Calculated properties

Task: estimate the result of a mean-field microkinetic model on optB88-vdW//rev-vdW-DF2 (worse than guessing on published processes) for thermal ALD of RuAl on Al-terminated RuAl(100) from RuCp2, then Al(CH3CH(CH2)CH3)3 (doses: 10 Pa for 2 s then 100 Pa for 10 s, with 5 s purges) (remark: this model missed its lab check; the model has no sink for the precursor's carbon, so any that stays limits growth; the cycles deposit an excess of the co-reactant's metal; the co-reactant alone keeps depositing its own metal).
Answer: net Ru growth per cycle (200 °C) 0.033 atoms/nm², net Al growth per cycle (300 °C) 400000 atoms/nm² and net Ru growth per cycle (300 °C) 0.12 atoms/nm²

Q: What does a mean-field microkinetic model on r²SCAN+rVV10//rev-vdW-DF2 (worse than guessing on published processes) give for thermal ALD cycle RuCp2/purge/H$_2$/purge for Ru growth on Ru(10-11) (doses: 10 Pa for 2 s then 100 Pa for 10 s, with 5 s purges) (remark: this model missed its lab check; the model has no sink for the precursor's carbon, so any that stays limits growth; no growth of Ru, with solid C favoured; that may be false, as this functional puts deposition too far uphill)?
A: The net Ru growth per cycle (100 °C) is 0.00 atoms/nm², the net Ru growth per cycle (200 °C) is 0.00 atoms/nm², the net Ru growth per cycle (300 °C) is 0.00 atoms/nm² and the net Ru growth per cycle (400 °C) is 0.021 atoms/nm².

Task: estimate the result of a mean-field microkinetic model on optB88-vdW//rev-vdW-DF2 (worse than guessing on published processes) for thermal ALD of RuSi on Ru/Si-terminated CsCl-type RuSi(110) from Ru(Me-amd)2(CO)2, then SiH4 (doses: 10 Pa for 2 s then 100 Pa for 10 s, with 5 s purges, Me-amd: N,N'-dimethylacetamidinate) (remark: this model missed its lab check; growth from the precursor alone may be false; the model has no sink for the precursor's carbon, so any that stays limits growth; saturation is unsure, as dense layers rebuild the surface; no growth of RuSi, with solid Si3N4 favoured; that may be false, as this functional puts deposition too far uphill).
Answer: net Ru growth per cycle (300 °C) 0.014 atoms/nm² and net Si growth per cycle (300 °C) 0.021 atoms/nm²